Calculated properties

- amorphous In-Ga oxide (In:Ga = 1:5), O atom (bonded to 3 Ga; 3.12 Å from the defect) at an O vacancy holding one H (charge -1; as H on metal; the missing O was bonded to 1 In and 2 Ga; nearest metals Ga at 1.3 Å, Ga at 2.0 Å, In at 2.2 Å, Ga at 3.5 Å and Ga at 3.6 Å): r2SCAN (remark: not checked against measurements; a learned potential made the glass; metals trap two of the electrons, and in HSE06 such forms are almost never as stable as charge +1; without the cell's charged background, about 0.2 eV higher per unit of positive charge; with the core hole its sign may differ) initial-state O 1s binding-energy shift (relative to its element's mean in the defect-free film) 0.09 eV, initial-state O 1s binding-energy shift (relative to the same atom without the defect) -0.33 eV
- amorphous In-Ga mixed oxide with a molar In-to-Ga ratio of 2:1, O atom (bonded to 3 In; to 3 In and 1 Ga without the defect; 2.66 Å from the defect) at an O vacancy (charge +2; the missing O was bonded to 3 In and 1 Ga; nearest metals In at 2.4 Å, Ga at 2.5 Å, In at 2.5 Å, In at 2.6 Å and Ga at 3.3 Å): r2SCAN (remark: not checked against measurements; a learned potential made the glass; includes a lasting rearrangement of the glass; without the cell's charged background, about 0.2 eV higher per unit of positive charge; with the core hole its sign may differ) initial-state O 1s binding-energy shift (relative to its element's mean in the defect-free film) -0.09 eV, initial-state O 1s binding-energy shift (relative to the same atom without the defect) -0.41 eV
- amorphous Ga-Zn mixed oxide with a molar Ga-to-Zn ratio of 1:1, O atom (bonded to 3 Ga; 2.76 Å from the defect) at interstitial H (charge +1; as a hydroxyl; nearest metals Zn at 2.4 Å, Ga at 2.4 Å, Zn at 2.4 Å, Ga at 2.6 Å and Zn at 3.0 Å): r2SCAN (remark: not checked against measurements; a learned potential made the glass; without the cell's charged background, about 0.2 eV higher per unit of positive charge; with the core hole its sign may differ) initial-state O 1s binding-energy shift (relative to its element's mean in the defect-free film) 0.79 eV, initial-state O 1s binding-energy shift (relative to the same atom without the defect) 0.13 eV
- amorphous In-Ga-Zn oxide (In:Ga:Zn = 1:1:4), O atom (bonded to 2 In and 2 Zn; 3.83 Å from the defect) at an O vacancy (charge +2; the missing O was bonded to 1 In, 1 Ga and 2 Zn; nearest metals Zn at 2.1 Å, Zn at 2.3 Å, Ga at 2.3 Å, In at 2.6 Å and Ga at 2.9 Å): r2SCAN (remark: not checked against measurements; a learned potential made the glass; without the cell's charged background, about 0.2 eV higher per unit of positive charge; with the core hole its sign may differ) initial-state O 1s binding-energy shift (relative to its element's mean in the defect-free film) -0.62 eV, initial-state O 1s binding-energy shift (relative to the same atom without the defect) 0.03 eV